Computed values

Compound & Symmetry & Functional & Result \\
\hline
MnPt$_6$Cu & Fm-3m, cubic & DFT-r2SCAN & principal component of the electric field gradient at the platinum site 6.45 ×10²¹ V/m²; quadrupole asymmetry parameter for platinum 0.77 \\
La$_4$AgAu & P4/mcc, tetragonal & DFT-r2SCAN & principal component of the electric field gradient at the lanthanum site 11.1 ×10²¹ V/m²; quadrupole asymmetry parameter for lanthanum 0.50; La quadrupolar coupling magnitude 55.1 MHz; max. NQR freq. (La) 11.5 MHz; principal component of the electric field gradient at the silver site -1.05 ×10²¹ V/m²; quadrupole asymmetry parameter for silver 0.00 \\
LaIr$_3$Ga$_2$ & P6/mmm, hexagonal & DFT-r2SCAN & principal component of the electric field gradient at the iridium site -16.0 ×10²¹ V/m²; quadrupole asymmetry parameter for iridium 0.87 \\
Hg$_2$CdSe$_2$S & Cmc2$_1$, orthorhombic & r2SCAN+rVV10 & principal component of the electric field gradient at the mercury site -3.31 ×10²¹ V/m²; quadrupole asymmetry parameter for mercury 0.65; Hg quadrupolar coupling magnitude 31.0 MHz; max. NQR freq. (Hg) 16.5 MHz \\
Ba$_6$IrPdAu$_2$ & R3, rhombohedral & DFT-r2SCAN & principal component of the electric field gradient at the iridium site -0.80 ×10²¹ V/m²; quadrupole asymmetry parameter for iridium 0.00; Ir quadrupolar coupling magnitude 15.8 MHz; max. NQR freq. (Ir) 7.90 MHz \\
RuAuZn2 & P4/mmm & DFT-r2SCAN & principal component of the electric field gradient at the gold site -22.6 ×10²¹ V/m²; quadrupole asymmetry parameter for gold 0.00 \\
Ca$_5$Pt$_2$Sb & I4/mcm, tetragonal & DFT-r2SCAN & principal component of the electric field gradient at the platinum site -15.3 ×10²¹ V/m²; quadrupole asymmetry parameter for platinum 0.78 \\
YAuSe$_2$ & P-42$_1$m, tetragonal & DFT-r2SCAN & principal component of the electric field gradient at the gold site 9.87 ×10²¹ V/m²; quadrupole asymmetry parameter for gold 0.00; Au quadrupolar coupling magnitude 131 MHz; max. NQR freq. (Au) 65.3 MHz \\